{"formula": "ScSb3Se2Te4", "sg": "Pm", "xc": "optB88-vdW", "electron effective mass m* [mₑ]": 0.23}
{"formula": "LaBiScAlO6", "sg": "No. 146", "xc": "r2SCAN", "electron effective mass m* [mₑ]": 0.47}
{"formula": "Sr2CN2F2", "sg": "P-3m1", "xc": "HISS", "electron effective mass m* [mₑ]": 0.63}
{"formula": "BaSrLuBiO6", "sg": "F-43m", "xc": "HSE06", "electron effective mass m* [mₑ]": 0.32}